First-principles data

RPBE predicts that a (010)-oriented surface of Ba₂Rh₅B₄ (space group Fmmm) has a CO adsorption energy (RPBE) of -2.23 eV. RPBE predicts that a (211)-oriented surface of B2 NiAl (space group Pm3̄m) has a CO adsorption energy (RPBE) of -1.28 eV. RPBE gives the (010) surface of Cu3Br2Cl (space group Imm2) (remark: relaxed again to a volume 13% larger than its try's) a CO adsorption energy (RPBE) of -0.02 eV. RPBE gives the (110) surface of PaAu2Al (space group Fm-3m) a CO adsorption energy (RPBE) of -2.14 eV.